[HSE06 on r²SCAN geometries] amorphous In-Ga-O with In:Ga = 1:5, O atom (neighbours Ga at 1.81 Å (which has 3 O), Ga at 1.89 Å (4 O), In at 2.12 Å (6 O); 3.2 Å from the defect) at an O vacancy (charge +1; the missing O was bonded to 3 Ga; nearest metals Ga at 1.8 Å, Ga at 2.2 Å, Ga at 2.4 Å, Ga at 3.4 Å and Ga at 3.5 Å) (remark: not checked against measurements; a learned potential made the glass; this form is never the stable one in HSE06): isotropic component of the ¹⁷O hyperfine tensor = -46.4 MHz, ¹⁷O HFC tensor principal value of least magnitude = -31.7 MHz, ¹⁷O hyperfine tensor eigenvalue of second-largest magnitude = -32.1 MHz, principal ¹⁷O HFCC (largest in magnitude) = -75.5 MHz
[transition-state theory with Eckart tunneling on PBE0-D3(BJ)//ωB97X-D3(BJ)] oxidative addition reaction Ru(CO)3 + CH4 → RuH(CH3)(CO)3 in the gas phase (remark: the same calculation in ωB97M-V missed its lab check on rates; part of the path wasn't followed, so the barrier may be higher; overstated, as the saddle lies below the reactants; may be far slower at low pressure): log₁₀[k∞(100 °C)/(cm³ molec⁻¹ s⁻¹)] = -13.0, log₁₀[k∞(200 °C)/(cm³ molec⁻¹ s⁻¹)] = -13.0, log₁₀[k∞(300 °C)/(cm³ molec⁻¹ s⁻¹)] = -13.0, log₁₀[k∞(400 °C)/(cm³ molec⁻¹ s⁻¹)] = -12.9
[r2SCAN meta-GGA] S segregant at the N-terminated Cu(111)/TiN(111) coincidence interface, one solute atom per 0.66 nm², matched at 4:3 surface cells, rotated by 30°, TiN strained by -2.4% and -2.4% (remark: not checked against measurements; an idealized interface, with no sites tried inside the TiN): surface segregation energy, substitutional solute in bulk Cu to the TiN fracture surface, negative if bound = -0.47 eV
[TASK on r²SCAN geometries] heavily Sn-doped 4H-SiC (P6_3mc) with 6.25% substitution on the C sublattice (3.0×10²¹ cm⁻³), periodic array of neutral dopants, site beside 4 Si (hexagonal), at the undoped r2SCAN lattice, site symmetry 3m, no spin-orbit coupling (remark: not checked against measurements; another form is close in energy, and other methods may prefer it; the doped cell is a semimetal): computed mean energy of the third-lowest impurity band in the gap (above the valence band edge) = 2.69 eV, computed bottom of the third-lowest impurity band in the gap (above the valence band edge) = 2.49 eV, computed top of the third-lowest impurity band in the gap (above the valence band edge) = 3.24 eV, filling of the third-lowest impurity band in the gap = 18 %, share on Sn of the third-lowest impurity band in the gap = 35 %, share on Sn's neighbors of the third-lowest impurity band in the gap = 23 %